r²SCAN predicts that MgSnGe₄O₆ [Pmm2] (remark: doubtful: it includes the strain energy of another functional's geometry) has a heat of formation of -1.36 eV/atom.
DFT-LDA predicts that InGa₂Al₂SbAs₄ [Cm] has a heat of formation of -0.31 eV/atom.